Calculated properties

## Si, Scᵢ, charge +1, spin 1, about C3v symmetry, nucleus: Si with 4 Si at 2.32 to 2.35 Å, 4.83 Å from the atom with the most spin, mean of 3 alike
r²SCAN on HSE06 geometries results
remark: the ground state is unsure; the isotropic part lacks core polarization
²⁹Si isotropic hf coupling (A_xx + A_yy + A_zz)/3: -8.75 MHz
silicon-29 dipolar hyperfine coupling constant (A∥ − A_iso)/2: 0.21 MHz